Computed values

We ran DFT (PBEsol) on zirconium titanate (ZrTiO4) (#125) and found that its CBM effective mass is 3.05 mₑ.

We ran revPBE on Pb2AlBiO6 (#225) (at 8 GPa) and found that its harmonic average of the effective mass of holes over crystal directions is 0.811 mₑ.